r2SCAN+rVV10 run on CsGaTi2O6 (space group Immm) finished: energy of formation = -2.88 eV/atom
r2SCAN+rVV10 run on RbMn2AsTe (space group I4mm) finished: net moment = 0.00 μB/atom
DFT (r2SCAN) run on BaBe2(BO3)2 (space group C2/m) finished: bulk modulus = 87 GPa, shear modulus = 41 GPa, Young's modulus = 105 GPa
DFT (r2SCAN) run on U3N5 (space group R-3m) finished: energy of formation = -1.61 eV/atom
DFT (r2SCAN) run on MoRh3 (space group Pm-3m) finished: energy of formation = -0.20 eV/atom
hybrid DFT (HSE06) run on SrI2 (space group I41/amd) finished: computed band gap = 4.73 eV
r2SCAN+U run on Ca2MnCrO6 (space group C2/m) finished: net moment = 0.00 μB/atom
DFT (r2SCAN) run on Na2Te (space group P63/mmc) finished: net moment = 0.00 μB/atom
DFT-PBEsol run on rock salt CdSe finished: energy of formation = -0.48 eV/atom; vs experimental value: CdSe (P63mc): formation enthalpy = -144.8 kJ/mol
DD-r2SCANH with spin-orbit coupling run on BaSrIrH5 (space group P-4m2) finished: computed band gap = 1.31 eV
r2SCAN+rVV10 run on SrCaAsCl (space group R-3m) finished: net moment = 0.00 μB/atom
DFT (r2SCAN) run on LaIr2SnGe (space group P4/nmm) finished: net moment = 0.00 μB/atom